First-principles data

bond scission in SiH$_2$I$_2$* yielding SiHI$_2$* + H* on Si-terminated TiSi(210) (axes chosen so that b < c < a) / r²SCAN+rVV10//rev-vdW-DF2 (remark: the same calculation in rev-vdW-DF2 missed its lab check; it probably has a faster way to split) / activation energy from the adsorbed reactant: 0.25 eV / saddle-point energy with respect to the gaseous reactant: -1.78 eV
reaction Co(NO)* → Co* + NO* on Al/Co-terminated CoAl(110) / RPBE//rev-vdW-DF2 (remark: the saddle has no imaginary mode on a rigid slab; may include the slab's own magnetism; an earlier saddle may be higher) / activation energy from the adsorbed reactant: 0.57 eV
the reaction CH3C(CH2)O* → CH3C(CH)O* + H* on Cu(111) / optB88-vdW//rev-vdW-DF2 (remark: the same calculation in rev-vdW-DF2 missed its lab check) / activation energy from the adsorbed reactant: 1.19 eV
loss of one H atom from adsorbed CH$_3$C(CH$_2$)NH$_2$ to the surface, forming CH$_3$C(CH)NH$_2$* and H*, on Si-terminated CoSi$_2$(111) / r²SCAN+rVV10//rev-vdW-DF2 (remark: the same calculation in rev-vdW-DF2 missed its lab check) / activation energy from the adsorbed reactant: 0.58 eV / saddle-point energy with respect to the gaseous reactant: -0.83 eV